When Li₃AsS₃Te (R3m) is calculated with TASK, the mean electron mass is 0.81 electron masses. When RbFeO6I (P312) (at 5 GPa) is calculated with DFT-PBEsol, the largest spin moment on one atom is 1.700 μB. When NbTiMoS6 (P3m1) (-2% biaxial strain in the (0001) plane) is calculated with r²SCAN+D3(BJ), the strain normal to the (0001) plane is 0.757 %. When Al₈Ir (I4/mmm) (-2.25% biaxial strain in the (110) plane, other dimensions held) is calculated with HISS, the density of states within about 0.2 eV of the Fermi level is 0.341 states/eV per atom, the energy relative to the unstrained cell is 14.70 meV/atom and the mean in-plane stress, positive in tension is -7.353 GPa. When mercury(II) oxide (HgO) (R3m) (on the lattice of CdO) is calculated with revTPSS, the calculated band gap is 0.00 eV. Experiment gives unstrained HgO (Pnma) a band gap of 2.15 eV (300 K). When C₁₈H₁₆S₂ (P2₁/c) (at 3 GPa) is calculated with SCC-DFTB+LJ (tight binding) (remark: doubtful), the mean electron mass is 5.62 electron masses. We ran DFT-PBEsol on Co2PtSiGe (Amm2) (at 4 GPa) and found that its longest distance from Co to its first shell of neighbours is 2.785 Å and its change in volume is -2.157 %. We ran MACE-MPA-0 (machine-learned potential) on SnGe₂SiSe₈ (P-4) (-1% biaxial strain in the (100) plane) and found that its volume is 29.3 Å³ per atom. When MgMnPbF₆ (P312) is calculated with DFT-HSE06, the largest spin moment on one atom is 4.637 μB. When Al₂Cu₂NiPtNb₂ (P-4m2) is calculated with DFT-r2SCAN, the volume is 14.3 Å³ per atom. We ran HSE06+D3 on C₆H₈O₄ (P1) (at 1 GPa) (remark: doubtful) and found that its mean electron mass is 2.29 electron masses. When Co₆Nb₆Ta (R-3m) (+1.5% biaxial strain in the (10-10) plane) is calculated with mBEEF, the calculated band gap is 0.00 eV. When TaTi₃C₃ (Cmcm) (-1.6% biaxial strain in the (010) plane) is calculated with DFT-PBEsol, the volume is 11.1 Å³ per atom. When PtPd₂Y₃Li₃Si₃ (Cm) (Cm order) is calculated with DFT (LDA) (remark: doubtful: it includes the strain energy of another functional's geometry), the energy relative to the Imm2 order is -0.071 meV/atom. When krypton (Kr) (Fm-3m) (at 4 GPa) is calculated with DFT-r2SCAN, the median energy of the optical transitions is 13.37 eV. We ran WC on MnCu₂SbS₄ (Fmm2) (spins parallel) and found that its calculated band gap is 0.00 eV. We ran DFT-HSE06 on BiAgCa (P6₃mc) (at 2 GPa) and found that its volume is 25.8 Å³ per atom. We ran DFT-PBEsol on GaYN₂ (P3m1) and found that its hole mass (harmonic mean over directions) is 2.060 m_e, its shear modulus (Hill average) is 38.89 GPa, its Young's modulus (Hill average) is 106.3 GPa, its elastic constant C11 is 196.8 GPa and its elastic constant C12 is 86.69 GPa. We ran DFT (LDA) on SnInCu₂ (Amm2) and found that its density of states within about 0.2 eV of the Fermi level is 0.305 states/eV per atom and its mean Fermi velocity is 11.55 10⁵ m/s. We ran DFT-PBEsol on La4Ni4Ge2AsP (Imm2) (+2.4% uniaxial strain along [010], other dimensions held) and found that its calculated band gap is 0.00 eV. We ran rVV10 on C₄H₅NO₄Te (P-1) (remark: doubtful) and found that its mean electron mass is 1.94 electron masses. When La4Bi3Te (Cmmm) is calculated with PET-OMAD-S (machine-learned potential), the energy relative to the I4/mmm order is 1.420 meV/atom. We ran r²SCAN+SOC on Zn₄Sc₃Si₂ (P-62m) and found that its volume is 16.4 Å³ per atom. We ran DFT-HSE06 on Ru₇Si₂O₁₂ (C2/c) and found that its calculated band gap is 0.00 eV.